Calculated properties

[MACE-MPA-0 (machine-learned potential)] HfN3TiZr [P3m1], -0.8% biaxial strain in the (0001) plane: volume = 11.1 Å³/atom
[DFT-PBEsol] SnSi4Ge5 [I-4], +1% uniaxial strain along [001]: hole mass (harmonic mean over directions) = 0.118 m_e, energy relative to the unstrained cell = 0.665 meV/atom, uniaxial stress, positive in tension = 0.983 GPa
[DFT-r2SCAN] Au3CsO2 [P-3m1]: volume = 26.1 Å³/atom
[DFT-PBE] MoS4W, 2D slab, -1% biaxial strain in its plane: electron affinity = 4.01 eV
[DFT-PBEsol] AgF6KSi [F-43m]: mean electron effective mass = 0.61 m_e
[DFT-PBE] AsNb2P [Imm2]: longest distance from As to its first shell of neighbours = 2.647 Å
[rVV10] Hg2SSe [Amm2]: volume = 24.8 Å³/atom
[r²SCAN+rVV10] hcp silver [P63/mmc] (remark: doubtful): mean Fermi velocity = 13.86 10⁵ m/s
[DFT-PBE] B4Fe7Ni [Amm2], at 5 GPa: volume = 8.8 Å³/atom
[DFT-PBE] orthorhombic perovskite barium titanate: calculated smallest direct gap = 2.548 eV; vs expt.: BaTiO3 (tetragonal, P4mm): smallest direct gap 3.05 eV (single crystal, 298 K, from k^2 extrapolation, optical absorption edge)
[revPBE] Sb3InO4Te2 [Amm2], at 8 GPa: density of states within about 0.2 eV of the Fermi level = 0.114 states/eV per atom
[DFT-PBEsol] GdSb [I4/mmm]: density = 7.884 g/cm³, mean distance to the nearest neighbour = 3.085 Å, lattice constant a = 4.363 Å, lattice constant c = 6.173 Å, mean distance from the Gd site to its 6 nearest neighbours = 3.086 Å
[DFT-PBEsol] MgSnN2 (magnesium tin nitride) [I-42d]: hole mass (harmonic mean over directions) = 0.346 m_e, shear modulus (Hill average) = 59.25 GPa, Young's modulus (Hill average) = 154.1 GPa, elastic constant C11 = 167.0 GPa, elastic constant C12 = 103.8 GPa
[DFT-HSE06] Pb2ZrTiO6 (PZT 50/50) [P4/mmm]: calculated band gap = 2.85 eV
[DFT-PBE] Mg2Mn2SeTe3 [P3m1] (remark: not the ground state): volume = 24.4 Å³/atom
[DFT-PBE] LaP3W [R-3c] (remark: doubtful: it includes the strain energy of another functional's geometry): formation energy = -0.52 eV/atom